DFT results

DFT-r2SCAN run on Ag4Ge4Y3 (Immm) finished: magnetic moment = 0.0 μB per atom
r2SCAN+rVV10 run on Cs2Pd3Se4 (Fmmm) finished: magnetic moment = 0.0 μB per atom
r2SCAN+rVV10 run on RbNaCrO4 (P63) finished: magnetic moment = 0.0 μB per atom
DFT-PBE run on DyRh2Si2 (I4/mmm) (remark: 4f moments left out) finished: magnetic moment = 0.0 μB per atom
r2SCAN+rVV10 run on BiClCs4 (P4/mmm) finished: magnetic moment = 0.0 μB per atom
optB86b-vdW run on I3OP (P2_1/m) finished: magnetic moment = 0.0 μB per atom
DFT-r2SCAN run on Rh4Si7Y4 (Imm2) finished: magnetic moment = 0.0 μB per atom
DFT-r2SCAN run on Ag2GeHgTe4 (I-42m) finished: magnetic moment = 0.0 μB per atom